Task: estimate the MACE-MPA-0 (machine-learned potential) result for Cl1 Ga2 P1 (P-6m2) (remark: doubtful: it includes the strain energy of another functional's geometry).
Answer: formation energy -0.4 eV/atom

Task: estimate the SevenNet-0 (machine-learned potential) result for Ni3 Pt1 Si4 (Pm).
Answer: formation energy -0.6 eV/atom